Computed values

- BaAg<sub>2</sub>SnTe<sub>3</sub>S in P1: r2SCAN+rVV10 G-modulus 11.0 GPa, E 29.5 GPa, transverse contraction ratio 0.34, crystal density 5.87 g/cc, incompressibility K 29.8 GPa, universal elastic anisotropy index 3.7
- YSc<sub>3</sub> in P6<sub>3</sub>/mmc: r2SCAN G-modulus 32.7 GPa, E 80.9 GPa, transverse contraction ratio 0.24, crystal density 3.43 g/cc, incompressibility K 51.5 GPa, universal elastic anisotropy index 0.11
- Ba<sub>6</sub>Ge<sub>2</sub>NF in P2<sub>1</sub>/c: r2SCAN+rVV10 G-modulus 18.9 GPa, E 48.0 GPa, transverse contraction ratio 0.27, crystal density 5.26 g/cc, incompressibility K 34.9 GPa, universal elastic anisotropy index 0.14
- Sr<sub>3</sub>FeN<sub>3</sub> in Cmcm: r2SCAN G-modulus 35.7 GPa, E 92.7 GPa, transverse contraction ratio 0.30, crystal density 4.76 g/cc, incompressibility K 76.3 GPa, universal elastic anisotropy index 0.70
- CoPSe in P2<sub>1</sub>/c: r2SCAN G-modulus 109 GPa, E 260 GPa, transverse contraction ratio 0.19, crystal density 6.28 g/cc, incompressibility K 139 GPa, universal elastic anisotropy index 0.31; vs observed: CoPSe (pyrite type, high-pressure modification, Pa-3): density = 6.29 g/cm³ (298 K, X-ray density)
- Hf<sub>3</sub>Zr<sub>3</sub>PtBi<sub>2</sub> in P-62m: r2SCAN G-modulus 63.4 GPa, E 162 GPa, transverse contraction ratio 0.28, crystal density 11.7 g/cc, incompressibility K 121 GPa, universal elastic anisotropy index 0.18
- CaScO(BO<sub>3</sub>) in Pnma: r2SCAN G-modulus 55.1 GPa, E 144 GPa, transverse contraction ratio 0.30, crystal density 3.29 g/cc, incompressibility K 120 GPa, universal elastic anisotropy index 0.82
- Hf<sub>4</sub>TaC<sub>5</sub> in R-3m: r2SCAN G-modulus 209 GPa, E 497 GPa, transverse contraction ratio 0.19, crystal density 13 g/cc, incompressibility K 264 GPa, universal elastic anisotropy index 0.02
- CaMn<sub>3</sub>O<sub>5</sub> in P2<sub>1</sub>/m: r2SCAN+U G-modulus 64.9 GPa, E 168 GPa, transverse contraction ratio 0.29, crystal density 4.78 g/cc, incompressibility K 132 GPa, universal elastic anisotropy index 0.32
- Sc<sub>3</sub>TaPt<sub>12</sub> in P4/mmm: r2SCAN G-modulus 104 GPa, E 272 GPa, transverse contraction ratio 0.30, crystal density 17.5 g/cc, incompressibility K 232 GPa, universal elastic anisotropy index 0.33
- Y<sub>8</sub>C<sub>3</sub>O in R-3m: r2SCAN+rVV10 G-modulus 41.0 GPa, E 104 GPa, transverse contraction ratio 0.27, crystal density 4.80 g/cc, incompressibility K 73.8 GPa, universal elastic anisotropy index 1.5
- YNiCuSn in F-43m: r2SCAN G-modulus 39.5 GPa, E 106 GPa, transverse contraction ratio 0.34, crystal density 7.94 g/cc, incompressibility K 110 GPa, universal elastic anisotropy index 0.06
- Y2Co2Ag in Cmmm: r2SCAN G-modulus 28.9 GPa, E 76.9 GPa, transverse contraction ratio 0.33, crystal density 6.67 g/cc, incompressibility K 74.8 GPa, universal elastic anisotropy index 0.82
- TiCl<sub>3</sub> in C2/c: r2SCAN+U+rVV10 G-modulus 10.8 GPa, E 27.1 GPa, transverse contraction ratio 0.26, crystal density 2.65 g/cc, incompressibility K 16.9 GPa, universal elastic anisotropy index 1.8; vs observed: TiCl3 (phase not stated): density = 2.66 g/cm³ (298 K, printed as relative density)
- K<sub>2</sub>PbF<sub>4</sub> in Pbam: r2SCAN G-modulus 13.6 GPa, E 35.9 GPa, transverse contraction ratio 0.32, crystal density 4.46 g/cc, incompressibility K 30.4 GPa, universal elastic anisotropy index 0.73
- Nb<sub>6</sub>Zn<sub>7</sub> in R-3m: r2SCAN G-modulus 99.2 GPa, E 247 GPa, transverse contraction ratio 0.25, crystal density 8.40 g/cc, incompressibility K 162 GPa, universal elastic anisotropy index 0.03
- La<sub>2</sub>ZnGa<sub>10</sub> in I4/mmm: r2SCAN G-modulus 26.1 GPa, E 70.1 GPa, transverse contraction ratio 0.34, crystal density 6.71 g/cc, incompressibility K 72.8 GPa, universal elastic anisotropy index 8.2
- ZrTa<sub>2</sub>Nb in P4/mmm: r2SCAN G-modulus 46.1 GPa, E 126 GPa, transverse contraction ratio 0.36, crystal density 11.7 g/cc, incompressibility K 151 GPa, universal elastic anisotropy index 0.17
- AgW(PO4)2 in C2/m: r2SCAN+U G-modulus 25.8 GPa, E 63.9 GPa, transverse contraction ratio 0.24, crystal density 4.66 g/cc, incompressibility K 17.7 GPa, universal elastic anisotropy index 7.6
- CaPtO3 in P6322: r2SCAN G-modulus 47.2 GPa, E 124 GPa, transverse contraction ratio 0.31, crystal density 6.84 g/cc, incompressibility K 101 GPa, universal elastic anisotropy index 1.3
- Pt3CuZn4 in I4/mmm: r2SCAN G-modulus 63.4 GPa, E 170 GPa, transverse contraction ratio 0.34, crystal density 13.7 g/cc, incompressibility K 179 GPa, universal elastic anisotropy index 0.80
- Mg2Au3Al2 in C2/m: r2SCAN G-modulus 23.5 GPa, E 64.9 GPa, transverse contraction ratio 0.38, crystal density 9.09 g/cc, incompressibility K 91.0 GPa, universal elastic anisotropy index 2.3
- L21 Ni<sub>2</sub>CuSb: r2SCAN G-modulus 31.9 GPa, E 90.1 GPa, transverse contraction ratio 0.41, crystal density 9.67 g/cc, incompressibility K 169 GPa, universal elastic anisotropy index 24
- La3Mg3PdPt2 in P-62m: r2SCAN G-modulus 24.4 GPa, E 65.8 GPa, transverse contraction ratio 0.35, crystal density 7.67 g/cc, incompressibility K 70.7 GPa, universal elastic anisotropy index 0.32